DFT results

PET-OMat-S (machine-learned potential) run on TiSi2C3 (P3m1) finished: c44 = 27.61 GPa, isotropic Poisson ratio (VRH) = 0.322
PET-MAD-S 1.6 (machine-learned potential) run on CaZn2PSb (P3m1) finished: c44 = 23.97 GPa
SevenNet-l3i5 (machine-learned potential) run on NiCuAl4 (P4/mmm) finished: c44 = 45.75 GPa, isotropic Poisson ratio (VRH) = 0.335, polycrystalline P-wave velocity = 6.397 km/s, transverse elastic wave velocity in the polycrystal = 3.186 km/s, Debye temperature from elastic wave velocities = 423.6 K
SevenNet-0 (machine-learned potential) run on InAlN2 (P3m1) finished: c44 = 65.28 GPa, isotropic Poisson ratio (VRH) = 0.300, estimated Vickers hardness (empirical correlation) = 11.48 GPa, polycrystalline P-wave velocity = 7.084 km/s, transverse elastic wave velocity in the polycrystal = 3.788 km/s, Debye temperature from elastic wave velocities = 531.6 K